Calculated properties

Within DFT (PBEsol), Li2FeN2 (space group Ibam) is found to have a bulk modulus B_0 of 99 GPa.
CoPd5Si3 (space group Amm2) was studied in DFT (r2SCAN), where its bulk modulus B_0 equals 181 GPa.
NaSbTe2 (space group R-3m) was studied in r²SCAN+rVV10, where its bulk modulus B_0 equals 34 GPa.
Mn4GaSb (space group P-6m2) was studied in DFT (r2SCAN), where its bulk modulus B_0 equals 77 GPa.